r2SCAN+U gives BaCoF5 (C2/m) a net moment of 0.0 μB per atom. r²SCAN predicts that CuO₅Si₂ (Imma) (remark: the magnetic order is undecided) has a net moment of 0.1 μB per atom. r2SCAN+rVV10 gives BrCaCl₂Rb (P4mm) a net moment of 0.0 μB per atom. r²SCAN gives BaCu₂P₄ (Cmce) a net moment of 0.0 μB per atom. PBE gives Au2MnIn (Fm-3m) a net moment of 1.0 μB per atom. r²SCAN predicts that ordered LaZr₀.₅Ti₀.₅Sb (P-4m2) has a net moment of 0.1 μB per atom. r²SCAN predicts that IrNiZr₄ (I422) has a net moment of 0.0 μB per atom. r2SCAN+U predicts that Co₆O₁₇P₄ (P-1) has a net moment of 0.0 μB per atom. r²SCAN predicts that LiN₄Nb₂Ta (Pnnm) has a net moment of 0.0 μB per atom. r²SCAN predicts that CoF4 (P21/c) (remark: the magnetic order is undecided) has a net moment of 0.0 μB per atom. HSE06 gives post-perovskite F₃MgNa a net moment of 0.0 μB per atom. r2SCAN+rVV10 predicts that chalcopyrite GaLiTe₂ has a net moment of 0.0 μB per atom. rev-vdW-DF2 gives BrHO₃Si₂ (R3) a net moment of 0.0 μB per atom. r²SCAN predicts that CoCrO₃ (R3c) has a net moment of 0.6 μB per atom. PBE predicts that VCr2SiB4 (Pmmm) has a net moment of 0.0 μB per atom. HSE06 predicts that AsBa₂O₆Y (Amm2) has a net moment of 0.0 μB per atom. r²SCAN gives Al₃GaNb₂Zr₃ (P-3m1) (remark: the magnetic order is undecided) a net moment of 0.1 μB per atom. r2SCAN+rVV10 predicts that F₃KOV (Cm) has a net moment of 0.0 μB per atom. r²SCAN gives spinel CoCr₂O₄ a net moment of 0.4 μB per atom. As measured, CoCr2O4 (Fd-3m) has a saturation moment per atom of 0.0257 μB (spinel). PBE gives HfMnO₆Ta (Pc) a net moment of 0.0 μB per atom. r²SCAN predicts that Ac₂LiO₆Ta (P2₁/m) has a net moment of 0.0 μB per atom. r2SCAN+rVV10 predicts that AsLuO₃ (R3m) has a net moment of 0.0 μB per atom. PBE gives BaFe₂O₄ (I-4) a net moment of 0.0 μB per atom. r²SCAN gives GaO₆TaTh (Cm) a net moment of 0.0 μB per atom. r2SCAN+U predicts that FeKO₈Se₂ (C2/m) has a net moment of 0.0 μB per atom. r²SCAN predicts that AlGe₂HO₆ (Pmn2₁) has a net moment of 0.0 μB per atom. r²SCAN predicts that BaSrZr2O6 (P4/mmm) has a net moment of 0.0 μB per atom. r²SCAN predicts that Mg(BrO3)2 (P21/c) has a net moment of 0.0 μB per atom. r²SCAN gives O₄OsV (I4₁md) a net moment of 0.0 μB per atom. r²SCAN predicts that KEuCo2O6 (P4/mmm) has a net moment of 0.1 μB per atom. HSE06 predicts that Pb2BeF6 (C2/c) has a net moment of 0.0 μB per atom. r2SCAN+U predicts that Mn2F7 (P-1) has a net moment of 0.8 μB per atom.